With r²SCAN+rVV10, we obtain for a lone Mo adatom on the Ag-alloyed W(110) surface, with Ag in 25% of top-layer sites (remark: this method missed its lab check on metal adatoms; the added element's arrangement is assumed) an adsorption energy referenced to the isolated gas-phase atom (negative if bound) of -5.247 eV.
Calculations on a lone Mo adatom on the Ge-alloyed Cu(100) surface, with Ge in 25% of top-layer sites with RPBE (remark: the same calculation in r2SCAN+rVV10 missed its lab check on metal adatoms; the adatom is metastable, as it's lower once it enters or rearranges the surface; the added element's arrangement is assumed) yield an adsorption energy referenced to the isolated gas-phase atom (negative if bound) of -2.133 eV.
With RPBE, we obtain for a single Ag atom adsorbed on Ru(0001) (remark: the same calculation in r2SCAN+rVV10 missed its lab check on metal adatoms) an adsorption energy referenced to the isolated gas-phase atom (negative if bound) of -2.142 eV.